AlGa3O4 (space group #5) by PBEsol -> isotropic aggregate VS 3.337 km/s, Debye temperature derived from elastic moduli 467.5 K
Ba4SO3 (space group #215) by BEEF-vdW -> isotropic aggregate VS 1.153 km/s, Debye temperature derived from elastic moduli 125.0 K
Ba2Ga2Al2Se7S (space group Cm) by PET-OMAD-S+D3(BJ) (machine-learned potential) -> isotropic aggregate VS 1.924 km/s, Debye temperature derived from elastic moduli 214.7 K
Mo7W2Ir3Pt3Al9 (space group #1) by PET-OMAD-S (machine-learned potential) -> isotropic aggregate VS 2.655 km/s, Debye temperature derived from elastic moduli 361.0 K